1. aqueous cleavage of the Y-O bond of Y(OH)<sub>2</sub>(H<sub>2</sub>O)-OSi(OH)<sub>3</sub> (a cluster model of a silicate of Y) by water, neat H₂O, hydrolytic route, 3 added explicit H₂O: ωB97M-V/SMD//B3LYP-D4 (remark: this method missed its lab check; the metal has fewer neighbors than in many solids, so may react far more easily than its film; the metal may hold too few waters; ωB97M-V's barriers on metals are below measured ones; forms with a further bridge, which can be much lower, were left out) Gibbs free energy barrier at 25 °C (largest rise from the reactants or any preceding minimum) 30.7 kJ mol⁻¹, log10 of the per-bond transition state theory rate in s⁻¹ at 25 °C in pure H2O 7.4
2. bare Ir(111), Cl atom (bonded to 3 Ir of the surface) of the adsorbed product of the step TiCl4 → TiCl3* + Cl*, coverage 0.98 per nm²: r2SCAN ΔSCF on r2SCAN+rVV10 geometries (remark: not checked against measurements; the product may have lower forms) Cl 2p3/2 BE shift (after adding the work function of the surface without adsorbates, reference: Cl attached to Ti in TiCl<sub>4</sub> vapor) -1.73 eV, Cl 2p3/2 BE shift, initial-state part (adsorbate-free surface WF added, reference: Cl bonded to Ti in gas-phase TiCl<sub>4</sub>) 1.38 eV, Cl 2p3/2 BE shift due to final-state effects, referenced to Cl bound to Ti in TiCl<sub>4</sub> vapor (WF of the adsorbate-free surface added to the BE) -3.11 eV